Computed values

When zinc germanium nitride (R3m) (under uniaxial strain of +2% in the [0001] direction) is calculated with PBEsol (remark: doubtful), the shortest distance from N to its first shell of neighbours is 1.787 Å. We ran PBE on Ga6N5P (Cm) and found that its shortest distance from N to its first shell of neighbours is 1.965 Å and its longest distance from N to its first shell of neighbours is 2.063 Å. We ran PBEsol on Si3Ge3N8 (Pm) and found that its shortest distance from N to its first shell of neighbours is 1.724 Å and its longest distance from N to its first shell of neighbours is 1.857 Å. We ran PBEsol on TaNbN2 (C2/m) and found that its shortest distance from N to its first shell of neighbours is 2.179 Å and its longest distance from N to its first shell of neighbours is 2.210 Å. When In2Al3NP4 (Cm) is calculated with PBEsol, the shortest distance from N to its first shell of neighbours is 2.060 Å and the longest distance from N to its first shell of neighbours is 2.209 Å.